Simulation summary

With optB86b-vdW on r2SCAN geometries, we obtain for Rh_Al in ScAl₃ (space group Pm3̄m) (remark: not checked against measurements) a heat of solution of rhodium (references: bulk Rh and bulk Al) of -1.21 eV.